DFT results

Ga5 Ir1 Ti3 (#189), on the lattice of Zr3IrGa5 by hybrid DFT (HSE06) -> theoretical energy gap 0.00 eV
Ga4 Ge3 Si1 Te4 (#8) by optB86b-vdW (remark: doubtful: it includes the strain energy of another functional's geometry) -> mixing enthalpy with respect to R-3m GaGeTe and R-3m GaSiTe 2.520 meV/atom
As1 Bi1 La6 O12 (#148) by SCAN+rVV10 -> average volume per atom 17.1 Å3/atom
K4 O3 Pd2 S3 (#8) by DFT (r2SCAN) (remark: doubtful) -> conduction-band effective mass 3.32 m₀